Simulation summary

crystal; symmetry; theory; formation energy [eV/atom]
Al2 Ga1 In1 La1; #63; PBEsol; -0.38
B1 N4 Sb1 Si1; #146; MS0; -0.35
Ca4Bi6O13; Amm2; HSE06; -1.80
Cr2 Mo1 Pt3 Rh6; #12; GAM; -0.18